Ga2TiZr2 (space group P4/mbm) / r2SCAN+D3(BJ)-ATM / average volume per atom 19 Å³ per atom
Ga2Co4Ca3 (space group C2/m) / DFT (PBEsol) / average volume per atom 18 Å³ per atom
CoIrGe2Si2 (space group C2/m) / PET-OMat-S (machine-learned potential) / average volume per atom 15 Å³ per atom
Mg3ZnS2Se2 (space group Pm) / hybrid DFT (HSE06) / average volume per atom 24 Å³ per atom
TaHfSe2Te2 (space group C2/m) / r2SCAN+D3(BJ) / average volume per atom 26 Å³ per atom
LaYAsSb (space group R3m) / DFT (PBEsol) / average volume per atom 28 Å³ per atom
AlCaSiH (space group P3m1) / hybrid DFT (HSE06) / average volume per atom 17 Å³ per atom
Ti2VN3 (space group P21/m) / PET-OMAD-S (machine-learned potential) / average volume per atom 9 Å³ per atom